Task: estimate the HSE06 result for tetragonal cobalt monoboride (I41/amd, no. 141) (remark: doubtful: it includes the strain energy of another functional's geometry).
Answer: formation energy -0.06 eV/atom

Q: What does mBEEF give for cubic HfZrRe4 (F-43m, no. 216)?
A: The formation energy is -0.38 eV/atom.

Task: estimate the PET-OMat-S (machine-learned potential) result for orthorhombic ScIr2CuB2 (Cmmm, no. 65).
Answer: formation energy -0.42 eV/atom

Q: What does HSE06 give for orthorhombic KGeNO (Pmmn, no. 59)?
A: The formation energy is -0.59 eV/atom.

Task: estimate the r²SCAN result for orthorhombic CuPd2Al4 (Cmmm, no. 65).
Answer: formation energy -0.59 eV/atom

Q: What does r²SCAN+rVV10 give for trigonal GaB2N2P (P3m1, no. 156)?
A: The formation energy is -0.22 eV/atom.

Q: What does r²SCAN give for SrNiGeZn2 (Cmcm)?
A: The formation energy is -0.33 eV/atom.

Task: estimate the r²SCAN result for trigonal NaAgCdS2 (P3m1, no. 156).
Answer: formation energy -0.75 eV/atom

Task: estimate the r²SCAN+SOC result for trigonal SrWF6 (P312, no. 149).
Answer: formation energy -3.09 eV/atom

Task: estimate the PET-OMat-S (machine-learned potential) result for rhombohedral CdAlPSe (R3m, no. 160).
Answer: formation energy -0.56 eV/atom

Q: What does LDA give for tetragonal Ba4Zn (I4/mmm, no. 139) (remark: doubtful: it includes the strain energy of another functional's geometry)?
A: The formation energy is -0.04 eV/atom.

Q: What does RPA@r²SCAN give for hexagonal CaTiB4 (P6/mmm, no. 191)?
A: The formation energy is -0.58 eV/atom.